First-principles data

Q: What does binary-encounter-Bethe (BEB) theory on Hartree-Fock orbitals with an ωB97M-V threshold give for gaseous GeHEt2 (name: diethylhydridogermanium) (remark: not checked against measurements)?
A: The total electron-impact ionization cross section at 50 eV is 14.6 Å², the total electron-impact ionization cross section at 70 eV is 15.2 Å², the total electron-impact ionization cross section at 100 eV is 14.5 Å², the total electron-impact ionization cross section at 200 eV is 11.2 Å², the total electron-impact ionization cross section at 500 eV is 6.41 Å² and the total electron-impact ionization cross section at 1000 eV is 3.84 Å².

Q: What does r2SCAN+rVV10 give for the reaction BuPO3H2 → O2P(OH)Bu* + H* (by O-H scission; BuPO3H2 = butylphosphonic acid) on amorphous HfO2 with 6.7 OH per nm² (1.19 nm² cell) (remark: one patch of a glass that a learned potential made)?
A: The Bader charge of the reacting Hf atom at the transition state is 2.75 e and the Bader charge of the reacting H atom at the transition state is 0.67 e.

Task: estimate the r2SCAN on HSE06 geometries result for arsenic at the oxygen position (AsO) in monoclinic zirconium(IV) oxide (charge +2, spin 1/2, on the O site with 3 Zr at a mean 2.09 Å, about C1 symmetry, nucleus: Zr with 6 O at 2.05 to 2.21 Å and 1 As at 2.58 Å, 2.58 Å from the atom with the most spin) (remark: this charge is never the stable one; the sign means little, as η is near 1).
Answer: quadrupole coupling eQVzz/h of ⁹¹Zr 39.8 MHz

Task: estimate the DFT-PBEsol result for orthorhombic antipolar HfO2 (space group No. 61, Pbca) containing titanium on 6.25% of its cation sites (epitaxial constraint: polar phase (001), biaxial strain -3%, orientation of lowest energy for this phase, 1 SQS, Hf30Ti2O64) (remark: not checked against measurements).
Answer: energy relative to the polar Pca21 film -86.8 meV per formula unit